Calculated properties

According to DD-PBE0 on HSE06 geometries, interstitial H in β-Si3N4 [P63/m] (charge 0, spin 1/2, about C3h symmetry, nucleus: N with 3 Si at 1.74 Å, 2.8 Å from the atom with the most spin, mean of 6 alike) (remark: this charge is never the stable one) has an isotropic hyperfine parameter A_iso of ¹⁴N of 0.20 MHz, a ¹⁴N anisotropic hyperfine constant b (A∥ = a + 2b) of 0.65 MHz, a ¹⁴N nuclear quadrupole coupling constant of -2.36 MHz and a Voronoi spin population of the atom of 0.008 electrons.
According to HSE06, substitutional Fe on the Si site in sinoite (Si₂N₂O) (charge -1, spin 5/2, about C1 symmetry, nucleus: N with 2 Si at 1.67 to 1.68 Å and 1 Fe at 1.89 Å, 1.89 Å from the atom with the most spin) has an isotropic hyperfine parameter A_iso of ¹⁴N of 4.25 MHz, a ¹⁴N anisotropic hyperfine constant b (A∥ = a + 2b) of -0.82 MHz, a Voronoi spin population of the atom of 0.167 electrons, a N_s↑ − N_s↓ in the atom's PAW sphere of 0.008 electrons and a p-orbital spin population in the atom's PAW sphere of 0.096 electrons.
According to r2SCAN on HSE06 geometries, the complex formed by substitutional Fe on the Ga site and a Ga vacancy defect in Ga1 N1 (charge -3, spin 5/2, about C1 symmetry, nucleus: N with 1 Fe at 1.83 Å and 2 Ga at 1.85 to 1.86 Å, 1.83 Å from the atom with the most spin) (remark: in a test radical the isotropic part was over 25% off the all-electron value) has an isotropic hyperfine parameter A_iso of ¹⁴N of 8.81 MHz and a ¹⁴N anisotropic hyperfine constant b (A∥ = a + 2b) of 1.38 MHz.
According to DD-PBE0 on HSE06 geometries, an aluminum–nitrogen divacancy in Al1 N1 (charge +1, spin 1/2, about C1 symmetry, nucleus: N with 3 Al at 1.86 to 1.88 Å, with the most spin) has an isotropic hyperfine parameter A_iso of ¹⁴N of 29.9 MHz, a ¹⁴N anisotropic hyperfine constant b (A∥ = a + 2b) of 36.7 MHz, a ¹⁴N nuclear quadrupole coupling constant of 5.44 MHz and a Voronoi spin population of the atom of 0.813 electrons.